{"formula": "bare (100)-oriented Cu", "case": "band of the symmetric Cu-N stretch of N bonded to two C and two Cu (mixed with the motion of the slab's own bonds; one mode per cell) at the reacting site after the step SiMe3(NMe2) → SiMe3* + NMe2*, slab model with a cell area of 1.0 nm²", "xc": "DFT (PBEsol)", "remark": "not checked against measurements; the product may have lower forms", "infrared intensity (per cell, field normal to the surface) [km/mol]": 1.0}
{"formula": "polar o-phase (Pca21) ZrO2 (101) film with 8 layers of metal ions and vacuum on both sides", "case": "peroxide-type oxygen adsorption on both sides, 1 O per side per 37 Å² cell, polar c-axis", "xc": "HSE06 on r2SCAN+rVV10 geometries", "remark": "this method missed its lab check; it may have no barrier to the lower form; only metastable; the k-mesh can miss a band edge", "ionisation energy (from the bulk band edge, polarization's positive face) [eV]": 6.47, "ionisation energy (from the bulk band edge, polarization's negative face) [eV]": 9.56}
{"formula": "fluorinated β-Ga2O3(010) with 11.6 F/nm²", "case": "reaction Ga(tfac)3* → Ga vacancy + Ga(tfac)3(g) (tfac = trifluoroacetylacetonate) at a top Ga atom (originally bonded to 3 F and 2 O), in-plane supercell area: 1.37 nm2", "xc": "HSE06-D3(BJ)//r2SCAN+rVV10", "remark": "not checked against measurements; a state may be metastable; crowded by its periodic images; the surface is metastable, as it has a lower form", "desorption energy of the etch product [eV]": 3.13}
{"formula": "Ge vacancy near the interface of HfO2/SiO2 on Si0.75Ge0.25(001) pseudomorphically strained to Si", "case": "4.5 Å into the Si0.75Ge0.25 from interface 4, the lower (001) face of Si0.75Ge0.25 against SiO2, at a site bonded to 1 Ge + 3 Si, Fermi level at the VBM of Si0.75Ge0.25, against Ge", "xc": "HISS", "remark": "one site in one model; a nearby site is lower; a lower state of another sort isn't counted; not checked against measurements", "formation energy (charge 0) [eV]": 4.39}
{"formula": "clean anatase TiO2(101) surface", "case": "surface Ti atom (bonded to 5 O, and to C of the adsorbate; 0.7 Å below the adsorbate-free surface's top heavy atom) beside intact adsorbed pyrrole, coverage = 0.86/nm2", "xc": "r2SCAN on r2SCAN+rVV10 geometries", "Bader charge of Ti (ground state) [e]": 2.27}
{"formula": "amorphous oxide of In and Ga in the atomic ratio 1:5", "case": "O atom (bonded to 1 In and 2 Ga; 3.77 Å from the defect) at interstitial H (charge -1; as H on metal; nearest metals Ga at 1.5 Å, Ga at 3.0 Å, Ga at 3.0 Å, Ga at 3.2 Å and Ga at 3.3 Å)", "xc": "LAK on r2SCAN geometries", "remark": "such values missed their lab check; a learned potential made the glass; usually not the lowest form at this charge", "quadrupole coupling C_Q of ¹⁷O [MHz]": 4.99}
{"formula": "wurtzite gallium(III) nitride", "case": "defect pair of S at the N position and a Ga monovacancy, charge -1, spin 1/2, about C1 symmetry, nucleus: S with 3 Ga at 2.24 to 2.27 Å, part of the defect, 3.08 Å from the atom with the most spin", "xc": "HSE06 hybrid DFT", "remark": "the isotropic part lacks core polarization", "principal ³³S hyperfine value (smallest in size) [MHz]": 13.7, "principal ³³S hyperfine value (middle in size) [MHz]": 13.8, "principal ³³S hyperfine value (largest in size) [MHz]": 21.2}
{"formula": "theta-Al2O3", "sg": "C2/m", "case": "Mg on Al's site next to N on O's site, in its lowest form at each charge", "xc": "HSE06 hybrid DFT", "remark": "not checked against measurements", "change in formation energy at a hydrostatic volume change of -1.5% (charge 0) [meV]": 159, "change in formation energy at a hydrostatic volume change of +1.5% (charge 0) [meV]": -156, "change in formation energy at +2% biaxial strain in the (001) plane (charge 0) [meV]": -672, "change in formation energy at -1% strain under uniaxial stress along [100] (charge 0) [meV]": 159, "change in formation energy at +1% strain under uniaxial stress along [100] (charge 0) [meV]": -154}
{"formula": "aqueous Si-Ge scission with HF2⁻ as the etching species (SiH2(GeH3)-GeH3 cluster for SiGe)", "case": "extra explicit waters: 4, etchant: 1 M, mechanism: associative, path: alternative to the lowest found", "xc": "LC-ωPBE-D3(BJ)/SMD//B3LYP-D4", "remark": "this method missed its lab check; rough, as a constrained structure stands in for a saddle; ωB97M-V's barriers for Ge and SiGe are far above those from measured etch rates", "Gibbs energy barrier at 25 °C (largest rise from the reactants or any minimum reached first) [kJ/mol]": 105.0}
{"formula": "amorphous oxide of Ga and Zn in the atomic ratio 1:2", "case": "O atom (bonded to 2 Ga and 1 Zn; 3.01 Å from the defect) at interstitial H (charge -1; as H on metal; nearest metals Zn at 1.6 Å, Zn at 1.8 Å, Ga at 3.2 Å, Ga at 3.4 Å and Zn at 3.5 Å)", "xc": "HSE06 on r2SCAN geometries", "remark": "such values missed their lab check; a learned potential made the glass; usually not the lowest form at this charge; includes a lasting rearrangement of the glass", "quadrupole coupling C_Q of ¹⁷O [MHz]": 5.14}
{"formula": "diamond cubic silicon", "case": "defect pair of a substitutional B dopant and Fe at an interstitial site, M_tot = 4 μ_B at q = +1, M_tot = 3 μ_B at q = 0", "xc": "DD-r2SCAN", "remark": "such values missed their lab check", "emission width at 0 K (electron capture at charge +1) [eV]": 0.11}
{"formula": "β-ZrF4(100) with one added ZrF4 unit", "case": "ligand transfer F* + AlCl(CH3)2 → Cl* + AlF(CH3)2, which hands Cl to the added Zr atom (originally bonded to 6 F), 1.54 nm² cell", "xc": "ωB97M-V//r2SCAN+rVV10", "remark": "r2SCAN+rVV10 missed its lab check on barriers; a higher saddle may lie on the way; a lower path may exist; the saddle may be that of another motion", "activation barrier (from the adsorbed state) [eV]": 0.43, "transition-state energy (relative to the separated reactants) [eV]": -1.16, "reverse barrier (from the adsorbed products) [eV]": 0.68, "overall barrier (largest rise from any state to a later one, desorption included) [eV]": 2.02}
{"formula": "amorphous oxide of In and Ga in the atomic ratio 2:1", "case": "O atom (neighbours Ga at 1.99 Å (which has 5 O), In at 2.15 Å (5 O), In at 2.22 Å (6 O), In at 2.23 Å (5 O); 2.49 Å from the defect) at an O vacancy holding one H (charge +1; as H on metal; the missing O was bonded to 4 In; nearest metals In at 2.0 Å, In at 2.2 Å, In at 2.3 Å, In at 2.6 Å and In at 3.6 Å)", "xc": "r2SCAN ΔSCF", "remark": "not checked against measurements; a learned potential made the glass; without the cell's charged background, about 0.2 eV higher per unit of positive charge", "core-level O 1s binding-energy shift (relative to its element's mean in the defect-free film) [eV]": 0.30}
{"formula": "hydroxylated monoclinic HfO2(-111) with 2.3 terminal and 2.3 bridging OH/nm²", "case": "reaction O-H* + WF6 → O-WF5* + HF (first ligand exchange), 1.31 nm² simulation cell", "xc": "r2SCAN+rVV10", "remark": "a surface atom is also pulled from its site; other bonds change too", "zero-point correction to the reaction energy (from the separated reactants to the separated products) [eV]": -0.05}
{"formula": "polar o-phase (Pca21) ZrO2 (111) film with 6 layers of metal ions and vacuum on both sides", "case": "polar axis c, with 1 × (OH⁻ added on the positive face and H⁺ added on the negative face), doped with 1 Al for Zr and 1 interstitial H per 46 Å² cell, dopants in the outermost cation layer at the polarization's negative face", "xc": "LDA on r2SCAN+rVV10 geometries", "remark": "the same calculation in r2SCAN+rVV10 missed its lab check; includes a lasting rearrangement of the host", "segregation energy from the film's middle (negative if favorable) [eV per Al]": -1.360}
{"formula": "a bilayer of H-MoSeTe (Se-Mo-Te from the bottom) in AbA BcB stacking", "case": "sites lettered from the bottom, anions in capitals", "xc": "rev-vdW-DF2", "remark": "not checked against measurements", "valence band maximum relative to the vacuum above [eV]": -4.489, "conduction band minimum relative to the vacuum above [eV]": -3.656}
{"formula": "non-crystalline GeSe2", "case": "reaction Ge-Se + H2O → Ge-OH + H-Se of one molecule with one Ge-Se bond, one representative site, d(Ge–Se) = 2.36 Å, ∠Ge–Se–Ge = 95°, attacked Ge bound to 4 Se, leaving Se to 2 Ge", "xc": "r2SCAN+rVV10", "remark": "a learned potential made the glass", "zero-point correction to the energy of the molecule beside the bond before it reacts (relative to the free gas and the empty glass) [eV]": 0.04}
{"formula": "substitutional Mg at a lattice site 0.8 Å below the stepped Ru(10-15) surface", "xc": "RPBE on rescaled rev-vdW-DF2 geometries", "remark": "the same calculation in rev-vdW-DF2 missed its lab check on pure metals", "substitution energy (Mg taken from solid Mg, Ru returned to solid Ru) [eV]": -0.73, "segregation energy (from the like site 3.9 Å deep, negative if this site is favored) [eV]": -1.17}
{"formula": "w-aluminum nitride", "case": "defect pair of B at the Al position and a N self-interstitial, charge state +1, Cs symmetry", "xc": "PBEsol at r2SCAN's lattice", "remark": "the ground state's spin is unsure", "bond length N-N (at the defect) [Å]": 1.280, "mean distance from B to 4 N neighbours (for the defect's B) [Å]": 1.611}
{"formula": "amorphous In-Ga-Zn oxide (In:Ga:Zn = 5:1:6)", "case": "O atom (bonded to 2 In and 2 Zn; 3.64 Å from the defect) (the lower in coupling of 2 such) at an O vacancy with one H 3.2 Å away (charge -1; as H on metal; the missing O was bonded to 1 In, 1 Ga and 1 Zn; the metals nearest to the vacant site are In at 1.7 Å, In at 2.0 Å, In at 2.3 Å, Zn at 2.3 Å and Zn at 3.7 Å)", "xc": "r2SCAN meta-GGA", "remark": "such values missed their lab check; a learned potential made the glass; the structure isn't a minimum in HSE06; metals trap two of the electrons, and in HSE06 such forms are almost never as stable as charge +1", "quadrupole coupling C_Q of ¹⁷O [MHz]": -3.32, "field-gradient asymmetry η": 0.82}
{"formula": "reaction Si3H8* → SiH3SiHSiH3* + H* on Si-terminated tetragonal MoSi2(112) precovered with 2.4 (CH3)3CN per nm²", "case": "periodic surface cell of 1.65 square nanometres", "xc": "r2SCAN+rVV10//rev-vdW-DF2", "remark": "the same calculation in rev-vdW-DF2 missed its lab check on clean surfaces' barriers; the barrier may be too low, as DFT didn't follow the whole path", "activation barrier from the adsorbed reactant [eV]": 0.79, "energy of the transition state relative to the gas-phase reactant [eV]": 0.40}
{"formula": "amorphous In-Ga-Zn oxide (In:Ga:Zn = 10:1:1)", "case": "In atom (bonded to 6 O; to 5 O without the defect; 3.82 Å from the defect) at an O vacancy (charge 0; the missing O was bonded to 2 In and 1 Ga; nearest metals In at 1.7 Å, Ga at 1.8 Å, In at 2.6 Å, Zn at 3.7 Å and Ga at 3.8 Å)", "xc": "r2SCAN meta-GGA", "remark": "such values missed their lab check, which had only other elements; a learned potential made the glass", "quadrupole coupling C_Q of ¹¹⁵In [MHz]": 310, "field-gradient asymmetry η": 0.03}
{"formula": "aqueous [SbF4(OH)]²⁻ ion", "case": "square pyramidal, singlet", "xc": "B3LYP-D4/C-PCM with 12 explicit outer waters", "mean bond length from Sb to F [Å]": 2.211, "mean bond length from Sb to hydroxide [Å]": 2.008, "number of hydrogen bonds donated to the outer waters": 1, "number of hydrogen bonds accepted from the outer waters": 8}
{"formula": "the sublimation 1/2 In2(C4H11OSi)2(CH2SiMe3)4(s) → InC12H33OSi3(g) (C4H11OSi has SMILES C[Si](C)(C)C[O-], CH2SiMe3 has SMILES C[Si](C)(C)[CH2-])", "case": "molecular crystal, space group P-1, 2 formula units per primitive cell, hypothetical packing copied from the Ga analogue", "xc": "PBE0-D4//rev-vdW-DF2", "remark": "the same calculation in rev-vdW-DF2 missed its lab check on differences between like compounds", "static sublimation energy (no vibrations) [kJ/mol]": 183.3, "sublimation enthalpy at 298 K [kJ/mol]": 178.5}
{"formula": "uncovered Pt(110) substrate", "case": "recoil ejection of Pt from the surface, primary knock-on atom: outermost Pt with 7 Pt–Pt bonds to the surface, 6.973 eV along the outward normal, 0.87 nm² simulation cell, 0 K, one trajectory", "xc": "r2SCAN molecular dynamics", "force pulling the Pt back (at 22.17 fs) [eV/Å]": 2.36, "force pulling the Pt back (at 41.23 fs) [eV/Å]": 2.71, "force pulling the Pt back (at 67.28 fs) [eV/Å]": 2.45, "force pulling the Pt back (at 98.28 fs) [eV/Å]": 1.94, "force pulling the Pt back (at 128.06 fs) [eV/Å]": 1.57, "force pulling the Pt back (at 176.06 fs) [eV/Å]": 1.19}
{"formula": "a-InGaZnO4 model prepared by cooling at 3 K/ps", "case": "In atom (bonded to 5 O; 2.86 Å from the defect) at an O vacancy holding one H (charge -1; as H on metal; the missing O was bonded to 2 In and 2 Zn; nearest metals In at 1.7 Å, Zn at 1.9 Å, In at 2.1 Å, Zn at 2.4 Å and Ga at 3.4 Å)", "xc": "LAK on r2SCAN geometries", "remark": "such values missed their lab check, which had only other elements; a learned potential made the glass; it may ionize in a larger cell; metals trap two of the electrons, and in HSE06 such forms are almost never as stable as charge +1", "quadrupole coupling C_Q of ¹¹⁵In [MHz]": -297}
{"formula": "the reaction Ti(CH3)2* + H* → Ti(CH3)* + CH4* on Si/Ti-terminated Ti5Si3(0001)", "xc": "optB88-vdW//rev-vdW-DF2", "remark": "this method puts whole depositions too far uphill; the program warned about an electronic state", "reaction energy (each species adsorbed separately) [eV]": 1.26}
{"formula": "an extra F atom in amorphous Ta50N32O18", "case": "in one cell, at the most stable site, with nearby atoms Ta 2.13, Ta 2.14, N 2.46 Å away, without zero-point energy", "xc": "RPBE on rescaled r2SCAN geometries", "remark": "not checked against measurements; a cell of the glass isn't fully settled; a learned potential made the glass", "solution energy at the most stable site (per atom, from F2 gas) [eV]": -4.05}
{"formula": "B1 magnesia", "case": "Pt at the Mg position, M_tot = 1 μ_B at q = +1, M_tot = 2 μ_B at q = 0", "xc": "r2SCAN + one-dimensional multiphonon theory with HSE06 coupling", "remark": "the carrier changes its orbital on the way; other routes probably dominate; such values missed their lab check badly, and real capture can be far faster", "direct multiphonon capture cross-section at 300 K (electron capture at charge +1) [cm²]": 3.4e-20}
{"formula": "free-standing rutile (P42/mnm) GeO2(101) slab with 6 cation layers", "case": "(2×1) surface cell of 46 Å², 2 NH3 adsorbed per side", "xc": "r2SCAN+rVV10", "remark": "not checked against measurements", "mean bond length of NH2 bound to 2 cations (at the surface) [Å]": 2.03, "mean Bader charge of NH2 bound to 2 cations (at the surface) [e]": -0.43, "mean bond length of NH3 bound to 1 cation (at the surface) [Å]": 1.99, "mean Bader charge of NH3 bound to 1 cation (at the surface) [e]": 0.17, "mean bond length of O bound to 2 cations (at the surface) [Å]": 1.82, "mean Bader charge of O bound to 2 cations (at the surface) [e]": -1.27}
{"formula": "Cl at the Σ3 (111)[1-10] symmetric tilt grain boundary in bcc W", "case": "interstitially segregated, 1.44 solute atoms per square nanometre", "xc": "PBEsol with spin–orbit coupling + Landauer transport", "remark": "the same calculation in r2SCAN missed its lab check on pure metals' clean boundaries; may not be converged", "specific resistance added to the clean boundary's [fΩ m²]": -0.16, "specific resistance [fΩ m²]": 1.29, "mean electron reflection probability [%]": 50.4, "Landauer conductance per area [×10¹⁵ S/m²]": 0.3917}
{"formula": "bare (111)-oriented Ir", "case": "band of the Ir-C stretch of CH3 bonded to Al and Ir (one mode per cell) at the reacting site before the step Cl* + AlMe2* → AlMe2Cl (earlier: AlMe2Cl monomer dissociates at its bond to Cl), slab model with a cell area of 1.0 nm²", "xc": "DFT (PBEsol)", "remark": "not checked against measurements", "infrared intensity (per cell, field normal to the surface) [km/mol]": 0.6}